Calculations on a tantalum-for-aluminum substitution in orthorhombic perovskite scandium aluminate (12.5% Ta substitution) with GGA-PBEsol yield a net spin magnetization integrated over the cell of 2 Bohr magnetons and a largest atomic spin magnetic moment of 0.558 Bohr magnetons. Calculations on a potassium-for-cesium substitution in Co3 Cs2 S4 in C2/m (1-in-8 replacement) with r2SCAN+rVV10 yield a net spin magnetization integrated over the cell of 36 Bohr magnetons and a largest atomic spin magnetic moment of 2.498 Bohr magnetons. Calculations on ordered In<sub>0.6</sub>Al<sub>0.4</sub>As<sub>0.2</sub>Sb<sub>0.8</sub>(100) surface in C2 (5.0 Å slab) with HISS yield a theoretical bandgap energy of 1.40 eV. Calculations on Au2 Ni6 Pb3 Sn9 in Pm with HSE (remark: doubtful: it includes the strain energy of another functional's geometry) yield an alloy formation enthalpy from the R-3m parent compounds Ni<sub>3</sub>AuSn<sub>6</sub> and Ni<sub>3</sub>AuPb<sub>6</sub> of 14.56 meV/atom. With GGA-PBEsol, we obtain for a neutral tantalum-site vacancy (site 2 of 3) in Ta5 Ti1 W6 in C2/m (24-atom supercell, referenced to the pure elements) an E<sub>form</sub> of 4.89 eV. With HSE, we obtain for a manganese-for-molybdenum substitution (site 3 of 3) in Mo3 Rh5 in Amm2 (1-in-12 replacement) a ΔE<sub>sub</sub> of 0.12 eV. Calculations on neutral arsenic on the phosphorus site (site 3 of 6) in Al3 As1 In4 P6 in P1 (28-atom supercell, referenced to the pure elements) with TM (remark: doubtful: it includes the strain energy of another functional's geometry) yield an E<sub>form</sub> of 0.13 eV. With PET-OMat-S (machine-learned potential), we obtain for neutral platinum on the palladium site in Mg1 Pd1 Pt1 Ti1 in F-43m (32-atom supercell, referenced to the pure elements) an E<sub>form</sub> of -0.40 eV. With N12, we obtain for Ga3 Mn1 Ni2(110) surface in P4/mmm (7.7 Å slab) a net magnetization of 0.44 Bohr magnetons per atom. Calculations on stannite-type Cu<sub>2</sub>CdGeTe<sub>4</sub> with HSE (remark: doubtful) yield a theoretical largest spacing between adjacent energy levels near the Fermi level of 0.678 eV. With GGA-PBEsol, we obtain for ordered YSc<sub>2</sub>Al<sub>1.5</sub>In<sub>0.5</sub>N<sub>5</sub> in C2/m an E<sub>f</sub> of -1.49 eV atom⁻¹. Calculations on N2 Zr3 in Immm with r²SCAN yield an a-axis length of 3.283 Å, a lattice parameter b of 4.511 Å and a cell length c of 9.900 Å.